Calculated properties

compound & space group & system & functional & magnetic ions' share of the states at the poorer edge of the gap by DMFT, taken as 0 if there is no gap or a wide band sets it [%] \\
\hline
Ac$_2$NiMnO$_6$ & I4/m & double counting: following, kelvin: 600 & PBEsol+DMFT at 600 K & 39 \\
Co$_2$SeI$_2$ & I$\bar{4}$m2 & double counting: following, kelvin: 600 & PBEsol+DMFT at 600 K & 67 \\